Calculated properties

* Cu3PSe4 in P-43m: DFT (r2SCAN) bulk modulus 71 GPa
* Be4CdTe5 in I-4m2, no. 119: HISS bulk modulus 58 GPa